First-principles data

Fm-3m palladium(111)/Cmc21 molybdenum diphosphide (010) interface by r²SCAN+rVV10 -> work of separation 3.07 J/m², shortest distance across 2.17 Å, contact potential 0.471 eV